* Hf2MoN3 (space group Immm): DFT-LDA (remark: doubtful: it includes the strain energy of another functional's geometry) energy of formation -1.68 eV per atom
* Sn4Se3S3 (space group P2/m): vdW-DF-cx energy of formation -0.48 eV per atom
* YRu2P2 (space group I4/mmm): RPA@r2SCAN energy of formation -1.04 eV per atom
* FrCsRb2Pt2H4 (space group Amm2): DFT (PBEsol) energy of formation -0.26 eV per atom
* Ba2Co2Zn (space group R-3m): DFT-LDA (remark: doubtful: it includes the strain energy of another functional's geometry) energy of formation 0.19 eV per atom
* PtNiGe2Si2 (space group R-3m): vdW-DF-C09 (remark: doubtful: it includes the strain energy of another functional's geometry) energy of formation -0.26 eV per atom
* Cs2TlInO4 (space group P2/m): DFT (PBEsol) energy of formation -1.25 eV per atom
* Sn3Ge3SiC (space group Pm): DFT (PBEsol) (remark: doubtful: this method may have relaxed the cell to another structure than the given one) energy of formation 0.41 eV per atom